With r2SCAN, we obtain for Hf3NiGa2Al3 [P-62m] a field gradient Vzz (Al) of -0.88 ×10²¹ V/m², a field gradient's asymmetry (Al) of 0.55, a quadrupole coupling size (Al) of 3.12 MHz and a highest NQR line (Al) of 0.889 MHz. With r2SCAN, we obtain for Na3Gd(CO3)3 [Ama2] a shear modulus of 32.6 GPa, a Young's modulus of 84.5 GPa, a Poisson ratio of 0.29, a density of 3.51 g/cm³, a hydrostatic bulk modulus of 66.5 GPa and a universal anisotropy index of 0.50. Calculations on Tl4HgPu3O12 [Im-3m] with r2SCAN yield a magnetisation of 0.22 T. With r2SCAN+rVV10, we obtain for La5AuTe4 [I4/m] a mean Bader basin volume (La) of 24.4 Å³, a mean Bader basin volume (Au) of 40.4 Å³ and a mean Bader basin volume (Te) of 42.0 Å³. With r2SCAN, we obtain for Dy3Mn3Ga2Si [P-62m] a states at the Fermi level of 0.47 per eV per atom. With r2SCAN shifted to the HSE06 gap+SOC, we obtain for Rb2Cd2Po2S [C2/m] a calculated onset above band gap of 0.14 eV, an onset of direct absorption at 10 per μm of 2.00 eV, a direct absorption at 589 nm of 11 per μm and an efficiency of an ideal solar cell 0.5 μm thick by direct absorption of 29.9 %. With r2SCAN, we obtain for Y2Zn4Al3 [Cmce] an electrons per atom (filled shells, Y 4d) of 2.5, a band centre from the Fermi level (filled shells, Y 4d) of -2.02 eV, an electrons per atom (filled shells, Zn 3d) of 9.9, a band centre from the Fermi level (filled shells, Zn 3d) of -7.60 eV, an electrons per atom (filled shells, Al 3p) of 2.9 and a band centre from the Fermi level (filled shells, Al 3p) of -3.07 eV. With r2SCAN+rVV10, we obtain for Ag4Br5F2 [C2/m] a volume of 23.1 Å³ per atom. Calculations on La3Mg2Ag4 [C2/m] with r2SCAN yield a resistivity times mean free path along worst axis of 30.6 ×10⁻¹⁶ Ω m². Calculations on PdGeBi [C2/m] with r2SCAN yield a calculated band gap with spin-orbit coupling of 0.00 eV. Calculations on NaOsCl6 [R-3] with HSE06 yield a calculated least direct gap of 2.12 eV. Calculations on Y3Ag2In4 [C2/m] with r2SCAN yield a volume of 24.2 Å³ per atom. With r2SCAN+U+rVV10, we obtain for Mg2MnBr6 [P-31m] an elastic constant (C11) of 62.8 GPa, an elastic constant (C12) of 18.3 GPa, an elastic constant (C13) of 7.8 GPa, an elastic constant (C33) of 24.5 GPa, an elastic constant (C44) of 5.9 GPa and an elastic constant (C15) of 1.6 GPa. With r2SCAN, we obtain for BaPt2In2 [P4/nmm] a states at the Fermi level per eV per atom of its element (Ba 5d) of 0.49, a states at the Fermi level per eV per atom of its element (Pt 5d) of 0.29, a states at the Fermi level per eV per atom of its element (In 5s) of 0.096 and a states at the Fermi level per eV per atom of its element (In 5p) of 0.59. With r2SCAN+U+rVV10, we obtain for CaMnI4 [C2/m] an energy above hull of 16 meV/atom, a density of 4.50 g/cm³ and a formation energy with spin-orbit coupling of -1.314 eV/atom. Calculations on BiAlRuO6 [P4_2nm] with r2SCAN yield an energy above hull of 53 meV/atom, a cohesive energy of 4.91 eV/atom, a density of 7.19 g/cm³ and a formation energy with spin-orbit coupling of -1.610 eV/atom. Calculations on Ni2Cu2Zn7 [Imm2] with r2SCAN yield a states at the Fermi level per eV per atom of its element (Ni 3d) of 0.44, a states at the Fermi level per eV per atom of its element (Cu 3d) of 0.066 and a states at the Fermi level per eV per atom of its element (Zn 3d) of 0.007. With r2SCAN+rVV10, we obtain for PdSnS4 [P2/m] a mean electron effective mass of 0.43 electron masses. Calculations on BaCr6S8 [R-3] with r2SCAN yield a bulk over shear modulus of 1.72, a longitudinal sound speed of 4.98 km/s, a transverse sound speed of 2.85 km/s, a mean sound speed of 3.17 km/s, a Debye temperature of 350 K and a minimum lattice thermal conductivity of 0.82 W/(m K). Calculations on ScCo4Ag [F-43m] with r2SCAN+SOC yield an orbital moments (spins along a, Sc) of -0.013 μB and an orbital moments (spins along a, Co) of 0.083 μB. Calculations on CrFe2Ni9 [P4/mmm] with r2SCAN yield a colour CIELAB (L*) of 85, a colour CIELAB (a*) of 1, a colour CIELAB (b*) of 2 and a colour CIELAB (C*) of 2. With r2SCAN+U, we obtain for chromium uranate [Pbcn] an electron mass (along a) of 5.6 m_e, an electron mass (along c) of 7.8 m_e and an electron mass (along b) of 31 m_e. Calculations on LaIrSiN [P4/nmm] with r2SCAN yield a wavelength (dip in reflectance) of 570 nm and a reflectance (dip in reflectance) of 29 %. With r2SCAN, we obtain for Y2Pd4P3 [I-4m2] a reflectance (450 nm) of 44 %, a reflectance (550 nm) of 46 %, a reflectance (633 nm) of 47 % and a reflectance (650 nm) of 49 %.